Crystal  Symmetry  Theory  Principal refractive index at 589 nm (axis inclined 32° to c)  Refractive index n at 28° from [100] (λ = 589 nm)  Refractive index along the b axis at 589 nm  experimental value
Sb2S3  P21/m  r²SCAN+rVV10 shifted to the HSE06 gap  3.38  5.20  6.60  Sb2S3 (Pnma): refractive index = 3.308 (at 1550 nm, crystalline state, ellipsometry)